Q: What does r2SCAN meta-GGA give for N_O in hafnium(IV) silicate (HfSiO4) [No. 141] (net spin 1 μB at charge +4 and 2 μB at charge +3) (remark: it has rearranged away from the named sites; the same atoms are lower as another defect; one charge is never the lowest (negative U); the spin is unsure; such values missed their lab check)?
A: The structural relaxation energy of the q = +3 state from the atomic positions of the q = +4 state is 0.47 eV.

Task: estimate the RPBE//rev-vdW-DF2 result for Al(acac)I2 on the Al-terminated NiAl(100) surface (acac: acetylacetonate) (remark: the same calculation in rev-vdW-DF2 missed its lab check).
Answer: adsorption energy E_ads (negative = bound) -1.71 eV and energy of formation from Al(s), CH4(g), H2O(g), HI(g) and H2(g) 0.81 eV